[LAK + defect scattering theory] ruthenium metal in P63/mmc, #194, substitutional Se (Se_Ru): isotropic average of the dilute-limit defect resistivity per at.% = 9.70 μΩ cm per at.%
[LAK + defect scattering theory] rhodium metal in Fm-3m, #225, substitutional Ar (Ar_Rh): dρ_0/dc (c → 0) = 3.87 μΩ cm per at.%
[r2SCAN + defect scattering theory] rhodium aluminide in Pm-3m, #221, Ni incorporated on the Al sublattice (Ni_Al) (remark: not checked against measurements; may not be converged with the cell's size; it's magnetic in only some functionals): dρ_0/dc (c → 0) = 13.6 μΩ cm per at.%
[r2SCAN + defect scattering theory] copper dialuminide in I4/mcm, #140, Si incorporated on the Al sublattice (Si_Al) (remark: not checked against measurements): isotropic average of the dilute-limit defect resistivity per at.% = 1.81 μΩ cm per at.%, a-axis residual resistivity per atomic percent in the dilute limit = 1.88 μΩ cm per at.%, specific residual resistivity along the c axis (dilute limit) = 1.68 μΩ cm per at.%
[r2SCAN + defect scattering theory] TiSi2 in Fddd, Hf on Ti's site, with a the shortest axis and c the longest (remark: not checked against measurements): isotropic average of the dilute-limit defect resistivity per at.% = 0.446 μΩ cm per at.%, a-axis residual resistivity per atomic percent in the dilute limit = 0.458 μΩ cm per at.%, specific residual resistivity along the b axis (dilute limit) = 0.377 μΩ cm per at.%, specific residual resistivity along the c axis (dilute limit) = 0.502 μΩ cm per at.%
[r2SCAN + defect scattering theory] Al3Ir in P63/mmc, #194, Ir-on-Al antisite (Ir_Al), 4f Wyckoff site of Al (remark: not checked against measurements; the lattice has imaginary phonons in one or more functionals): isotropic average of the dilute-limit defect resistivity per at.% = 67.5 μΩ cm per at.%, a-axis residual resistivity per atomic percent in the dilute limit = 69.7 μΩ cm per at.%, specific residual resistivity along the c axis (dilute limit) = 63.1 μΩ cm per at.%
[RPBE + defect scattering theory] ruthenium aluminide in Pm-3m, #221, Fe incorporated on the Ru sublattice (Fe_Ru) (remark: not checked against measurements): dρ_0/dc (c → 0) = 3.36 μΩ cm per at.%
[RPBE + defect scattering theory] Al in Fm-3m, Re on Al's site: dρ_0/dc (c → 0) = 7.09 μΩ cm per at.%
[r2SCAN + defect scattering theory] Zr4Al3 in P6/mmm, #191, O at an interstitial site (O_i) (remark: not checked against measurements): isotropic average of the dilute-limit defect resistivity per at.% = 19.0 μΩ cm per at.%, a-axis residual resistivity per atomic percent in the dilute limit = 23.9 μΩ cm per at.%, specific residual resistivity along the c axis (dilute limit) = 9.25 μΩ cm per at.%
[r2SCAN + defect scattering theory] NiSi in Pnma, Nb on Si's site (remark: not checked against measurements): isotropic average of the dilute-limit defect resistivity per at.% = 34.7 μΩ cm per at.%, a-axis residual resistivity per atomic percent in the dilute limit = 28.6 μΩ cm per at.%, specific residual resistivity along the b axis (dilute limit) = 40.2 μΩ cm per at.%, specific residual resistivity along the c axis (dilute limit) = 35.2 μΩ cm per at.%
[LAK + defect scattering theory] molybdenum in Im-3m, #229, H at an interstitial site (H_i): dρ_0/dc (c → 0) = 0.688 μΩ cm per at.%
[LAK + defect scattering theory] AuAl in P21/m, Cl on Al's site, the 2e Al site whose nearest neighbor is Au at 2.61 Å, cell with β = 92° (remark: not checked against measurements): isotropic average of the dilute-limit defect resistivity per at.% = 33.1 μΩ cm per at.%
[LAK + defect scattering theory] palladium monosilicide in Pnma, #62, off-center substitutional O at the Si site (remark: not checked against measurements): isotropic average of the dilute-limit defect resistivity per at.% = 37.8 μΩ cm per at.%
[r2SCAN + defect scattering theory] ZrSi2 in Cmcm, Ti on Si's site, the 4c Si site whose nearest neighbor is Si at 2.60 Å (remark: not checked against measurements; it's magnetic in only some functionals): isotropic average of the dilute-limit defect resistivity per at.% = 71.3 μΩ cm per at.%, a-axis residual resistivity per atomic percent in the dilute limit = 48.2 μΩ cm per at.%, specific residual resistivity along the b axis (dilute limit) = 132 μΩ cm per at.%, specific residual resistivity along the c axis (dilute limit) = 33.2 μΩ cm per at.%
[LAK + defect scattering theory] calcium disilicide in R-3m, #166, off-center substitutional O at the Si site, Si (6c), 1NN: Si, 2.43 Å (remark: not checked against measurements; may not be converged with the cell's size): isotropic average of the dilute-limit defect resistivity per at.% = 59.9 μΩ cm per at.%
[r2SCAN + defect scattering theory] Al2Sc in Fd-3m, #227, Al-site vacancy (V_Al) (remark: not checked against measurements): dρ_0/dc (c → 0) = 24.2 μΩ cm per at.%